Calculated properties

O at an interstitial site in amorphous In-Ga-Zn oxide (In:Ga:Zn = 5:1:3 at. ratio), at a site where it rests at charge 0 as a peroxide ion, with O bonded to Ga at 1.92 Å, In at 2.46 Å, In at 2.61 Å, and O bonded to Zn at 2.11 Å, In at 2.15 Å, Fermi level at the conduction band minimum, against ½O2 by DD-PBE0 (remark: a learned potential made the glass; not checked against measurements, and a related check on crystals missed; one site in one model) => E_form, charge state 0 1.01 eV, E_form, charge state -2 -1.16 eV
non-crystalline In–Ga–Zn oxide with [In]:[Ga]:[Zn] = 5:1:6, In atom (bonded to 5 O; 3.54 Å from the defect) at an O vacancy (charge 0; the missing O was bonded to 2 In, 1 Ga and 1 Zn; nearest metals Ga at 1.6 Å, In at 1.8 Å, Zn at 2.3 Å, In at 2.7 Å and In at 3.5 Å) by LAK on r2SCAN geometries (remark: such values missed their lab check, which had only other elements; a learned potential made the glass; the sign means little, as η is near 1) => QCC C_Q for In-115 -132 MHz
the reaction TiBr4* + H* → TiBr3* + HBr* on Si-terminated C49-TiSi2(021) (axes a < c < b) by RPBE//rev-vdW-DF2 (remark: this method puts whole depositions too far uphill; the surface itself rearranges) => reaction energy relative to isolated adsorbed species, without coadsorbate interactions 0.87 eV
cleavage of the MnH(CO)4–CO bond in gas-phase MnH(CO)5 by ωB97M-V//ωB97X-D3(BJ) (remark: not checked against measurements) => D_0 1.71 eV